rVV10 gives C8H5ClAs4 [P-1] a direction-averaged hole mass m_h (harmonic mean) of 1.872 mₑ.

rVV10 gives C8H12P4 [P-1] (1.5 GPa) (remark: doubtful) a direction-averaged hole mass m_h (harmonic mean) of 1.173 mₑ.

r²SCAN+D3(BJ) predicts that Ag2CdSiS2Se2 [C2] (-0.8% uniaxial strain along [010]) has a direction-averaged hole mass m_h (harmonic mean) of 1.034 mₑ.

vdW-DF-C09 gives Li3NbS2Se2 [Cmm2] (remark: doubtful) a direction-averaged hole mass m_h (harmonic mean) of 1.755 mₑ.

DFT (LDA) gives Sc3InAlN5 [R3m] a direction-averaged hole mass m_h (harmonic mean) of 0.608 mₑ.

DFT-PBEsol predicts that K2MgZrSe3S [C2/m] (C2/m ordering, 50% unlike pairs) has a direction-averaged hole mass m_h (harmonic mean) of 0.460 mₑ and a total-energy difference E − E(ordered Pm) of 12.03 meV/atom.

MGGAC predicts that Sr2OTe [P4/nmm] (2 GPa) has a direction-averaged hole mass m_h (harmonic mean) of 0.790 mₑ and an optical transition energy (median) of 6.813 eV.

TM gives C24H22N2O4 [P-1] (at 1.5 GPa) (remark: doubtful) a direction-averaged hole mass m_h (harmonic mean) of 1.995 mₑ.

DFT-PBEsol predicts that beryllium diphosphide [P21/c] (5 GPa) has a direction-averaged hole mass m_h (harmonic mean) of 0.391 mₑ.

DFT-r2SCAN predicts that Nb3SbO8F4 [Pmm2] (remark: doubtful) has a direction-averaged hole mass m_h (harmonic mean) of 1.679 mₑ.

r²SCAN+D3(BJ) gives B7NAs6 [I-4m2] a direction-averaged hole mass m_h (harmonic mean) of 0.253 mₑ.

PBEsol+D3(BJ) gives SrMgS2O8 [R-3] a direction-averaged hole mass m_h (harmonic mean) of 2.865 mₑ.

mTASK gives CaZrIrAl [F-43m] a direction-averaged hole mass m_h (harmonic mean) of 0.638 mₑ.

SCAN gives Ca4Ti3O10 [I4/mmm] a direction-averaged hole mass m_h (harmonic mean) of 1.299 mₑ.

MS2 gives Ba2AlTaO6 [Fm-3m] (remark: doubtful) a direction-averaged hole mass m_h (harmonic mean) of 1.206 mₑ.

rVV10 predicts that carbon bisulfide [P42/mnm] (remark: doubtful) has a direction-averaged hole mass m_h (harmonic mean) of 1.017 mₑ.